First-principles data

1. monoclinic zirconium(IV) oxide in No. 14, platinum replacing zirconium (Pt(Zr)), total magnetization (μB): 0 for q = -2, 1 for q = -3: HSE (remark: one charge is never the lowest (negative U); such barriers missed their lab check, and real ones can be far lower) height of the crossing point above the initial-state minimum in the configuration coordinate diagram, electron capture at q = -2 0.25 eV